| Compound | Space group | Case | Functional | Remark | Result |
|---|---|---|---|---|---|
| CuCrO2 | P63/mmc | +0.75% biaxial strain in the (0001) plane | rigid-ion Morse (force field) | - | strain-induced change in total energy 1.189 meV/atom; average of the two in-plane principal stresses (tension taken as positive) 2.230 GPa |
| Ta2Al3 | I4/mmm | - | r2SCAN meta-GGA | - | volume 16 A^3/atom |
| C4O2Se4 | P21/c | +0.75% biaxial strain in the (010) plane | rVV10 | - | volume 19 A^3/atom |
| CaCrOF4 | Fdd2 | - | PBE+U | - | net magnetization 0.3 Bohr magnetons per atom |
| Cr2Au5Si | Pbam | - | r2SCAN meta-GGA | not the ground state | average DOS within approximately ±0.4 eV of the Fermi level 0.355 states/eV per atom; electron spin polarization in an energy window around E_F 12.73 %; largest atomic spin magnetic moment 3.702 Bohr magnetons |
| CuCoRhF6 | P312 | ↑↑↓ spin order | HSE06 hybrid DFT | doubtful: the run may have ended in a false, metastable or unconverged electronic or spin state | energy referenced to the solution from a parallel initial spin alignment 92.54 meV per Co atom |
| ordered Mg0.2Cd0.4Zn0.4O | Cm | - | DFT-LDA | doubtful: it includes the strain energy of another functional's geometry | ΔH_f -1.7 eV/atom |
| CdZnTiSe4 | I-4 | - | r2SCAN meta-GGA | - | ΔH_f -0.9 eV/atom |
| KNa2Cl3 | P-3m1 | - | r2SCAN meta-GGA | - | ΔH_f -2.1 eV/atom |
| ordered Hf0.5Zr0.5N | C2/m | - | AM05 | - | calculated energy band gap 0.0 eV |
| ordered In0.2Ga0.2Al0.6Sb | R3m | ε_biax = -3% in the (0001) plane | DFT (PBEsol) | doubtful: the gap is so narrow that the bands may be inverted | average electron effective mass 0.05 m₀ |
| ordered HfSi1.25Ge0.75 | Cm | - | DFT (PBEsol) | - | lowest zone-centre optic mode frequency (negative when imaginary) 99.81 1/cm |